Ca2SCl2 (P-3m1) was studied in rVV10, where its volume per atom equals 25.6 Å3/atom. Cr2Cu2SbS6 (C2/m) was studied in LDA, where its largest single-site spin moment (m_max) equals 2.598 μ_B and its orientationally averaged effective hole mass (harmonic average) equals 0.692 mₑ. Ba4CaF10 (I4/m) was studied in GGA-PBEsol, where its volume per atom equals 18.0 Å3/atom. Within LDA, the (100) surface plane of ZrIn2Al (I4/mmm) (film thickness 4.1 Å) is found to have an E_vac − EF of 3.82 eV. Cu substituting for Ni in Pt2NiZn (P4/mmm) (1 in 8) was studied in GGA-PBEsol (remark: doubtful: the cells may be in different spin or electronic states, so their differences needn't come from the stated change), where its substitution energy equals -0.15 eV. Within HSE, a neutral vacancy on the N sublattice in Zr5Ge3N (P6_3/mcm) (36-atom supercell) is found to have a DOS within ~0.4 eV of EF of 0.368 states/eV per atom. The (001) surface plane of VMo11 (Immm) (film thickness 19.8 Å) was studied in HSE (remark: doubtful: it includes the strain energy of another functional's geometry), where its E_surf equals 3.24 J m⁻². ZrTaC (C2/m) was studied in r²SCAN, where its lattice parameter a equals 11.59 Å, its cell length b equals 3.203 Å, its c-axis lattice parameter equals 5.602 Å, its D_calc equals 10.23 g/cm^3, its mean nearest-neighbour distance equals 2.211 Å and its β angle of the conventional unit cell equals 117.5 deg. Within HSE, the (001) surface of Na2AgCl3 (Immm) (11.7 Å film) is found to have a theoretical energy band gap of 4.03 eV. Within r²SCAN, a Ge-on-Sn substitution (site 1 of 2) in SrCaSn2Te4 (P2/m) (sublattice concentration 1/8) is found to have a lattice parameter a of 7.903 Å, a cell length b of 4.562 Å, a c-axis lattice parameter of 7.966 Å, a mean dopant–neighbour distance over the 6 closest atoms of 3.146 Å and a ΔV_atom/V_atom of -0.965 %. InAu2Bi (Pmmn) was studied in vdW-DF-C09, where its DOS within ~0.4 eV of EF equals 0.383 states/eV per atom. Within GGA-PBEsol, MoFe2Pt3 (P4/mmm) (remark: without LO-TO splitting) is found to have a maximum zone-center phonon frequency (no LO-TO splitting) of 258 cm⁻¹. Ba4ZnHgAsP3 (P1) was studied in GGA-PBEsol, where its average distance from Zn to its 4 nearest neighbors equals 2.627 Å. Cu substituting for Ni in TiTaNiAu (P4mm) (1 in 8) was studied in SOGGA11 (remark: doubtful: it includes the strain energy of another functional's geometry), where its substitution energy equals 0.57 eV. Within TM, the (100) surface plane of AgAl8 (I4/mmm) (film thickness 12.8 Å) is found to have a DOS within ~0.2 eV of EF of 0.436 states/eV per atom. Within HSE, the (100) surface plane of ZrNb2N (P4/nmm) (film thickness 4.9 Å) is found to have a DOS within ~0.2 eV of EF of 0.534 states/eV per atom. AlInGa2O6 (P31) was studied in LDA (remark: doubtful: it includes the strain energy of another functional's geometry), where its enthalpy of mixing ΔH_mix from the P61 end members InGaO3 and AlGaO3 equals 21.68 meV per atom. Within r²SCAN, the (001) surface plane of Ru4Ni3 (C2/m) (film thickness 7.6 Å) is found to have a mean nearest-neighbour distance of 2.513 Å, a film thickness measured between the outermost atomic centers of 6.407 Å and a minimum distance between any two atoms of 2.507 Å. Within HSE, the (010) surface plane of MoCoNi2Si5 (Imm2) (film thickness 3.8 Å) is found to have a DOS within ~0.2 eV of EF of 0.475 states/eV per atom. CaSnZnCdO4 (Pm) was studied in SOGGA (remark: doubtful: the cell and its end members may not have kept one structure), where its enthalpy of mixing ΔH_mix from the Pmm2 end members CaSnZn2O4 and CaSnCd2O4 equals -39.71 meV per atom. Within WC, the (100) surface plane of BaNbRhAs2 (I-4m2) (film thickness 8.2 Å) is found to have a DOS within ~0.2 eV of EF of 0.730 states/eV per atom. Within AM05, a neutral As vacancy (site 2 of 4) in CoPdAs6 (C2/m) (32-atom cell, from the pure elements) (remark: doubtful: it includes the strain energy of another functional's geometry) is found to have a formation energy E_f of 2.01 eV. A Br-on-I substitution in H4NI (P4/nmm) (sublattice concentration 1/8) was studied in r2SCAN+rVV10, where its theoretical largest Eg near the Fermi energy equals 4.165 eV and its theoretical electronic gap between occupied and empty levels equals 4.165 eV. A thin (001)-oriented layer of ZrMnGe (≈14-Å-thick layer with the outermost Zr substituted by Ta, indices in the ordered crystal's lattice basis) was studied in HSE, where its net magnetization equals 0.79 μB per atom.